| compound | system | method | remark | theoretical mean energy of the second-lowest majority-spin Mo d level in the gap (above the valence band edge) [eV] | theoretical bottom of the second-lowest majority-spin Mo d level in the gap (above the valence band edge) [eV] | theoretical top of the second-lowest majority-spin Mo d level in the gap (above the valence band edge) [eV] | filling of the second-lowest majority-spin Mo d level in the gap [%] | share on Mo of the second-lowest majority-spin Mo d level in the gap [%] |
|---|---|---|---|---|---|---|---|---|
| molybdenum-doped rutile GeO2 (P42/mnm), 6.25% Ge-site substitution, 2.2×10²¹ cm⁻³ | without spin-orbit coupling, periodic arrangement of neutral dopant atoms, undoped bulk r2SCAN cell dimensions | r2SCAN meta-GGA | not checked against measurements | 2.05 | 1.97 | 2.11 | 100 | 69 |